Simulation summary

Within transition-state theory on RPBE with r2SCAN+rVV10's prefactor, a single Co adatom at a close-packed step of Ir(100) (remark: the same calculation in r2SCAN+rVV10 missed its lab check on barriers) is found to have a rate per path of hopping along the step's foot (25 °C) of 0.80 s⁻¹, a rate per path of hopping along the step's foot (100 °C) of 320 s⁻¹, a rate per path of hopping along the step's foot (250 °C) of 290000 s⁻¹ and a rate per path of hopping along the step's foot (400 °C) of 1.3e+07 s⁻¹.
isolated Cr(ads) at step B (triangular microfacet) of Cu(111) was studied in transition-state theory on r2SCAN+rVV10 (remark: this method missed its lab check on barriers), where its rate per path of hopping along the step's foot (25 °C) equals 7.7e+08 s⁻¹, its rate per path of hopping along the step's foot (100 °C) equals 3.8e+09 s⁻¹, its rate per path of hopping along the step's foot (250 °C) equals 2.3e+10 s⁻¹ and its rate per path of hopping along the step's foot (400 °C) equals 6.3e+10 s⁻¹.
Within transition-state theory on PBEsol with r2SCAN+rVV10's prefactor, isolated Sb(ads) at step B (triangular microfacet) of Ag(111) (remark: the same calculation in r2SCAN+rVV10 missed its lab check on barriers) is found to have a rate per path of hopping along the step's foot (25 °C) of 96000 s⁻¹, a rate per path of hopping along the step's foot (100 °C) of 2.7e+06 s⁻¹, a rate per path of hopping along the step's foot (250 °C) of 1.2e+08 s⁻¹ and a rate per path of hopping along the step's foot (400 °C) of 1e+09 s⁻¹.
a single Mn adatom at an A step (with a square microfacet) of Rh(111) was studied in transition-state theory on r2SCAN+rVV10 with PBEsol's prefactor (remark: this method missed its lab check on barriers; the slab's magnetism may be an artefact), where its rate per path of hopping along the step's foot (25 °C) equals 450000 s⁻¹, its rate per path of hopping along the step's foot (100 °C) equals 1.1e+07 s⁻¹, its rate per path of hopping along the step's foot (250 °C) equals 4.6e+08 s⁻¹ and its rate per path of hopping along the step's foot (400 °C) equals 3.5e+09 s⁻¹.